First-principles data

Pd2PtSeS5, free-standing 2D crystal; HSE06 hybrid DFT (remark: doubtful: it includes the strain energy of another functional's geometry); enthalpy of mixing from the two-dimensional end members Pt3SeS5 and Pd3SeS5 of the same structure type: 0.711 meV/atom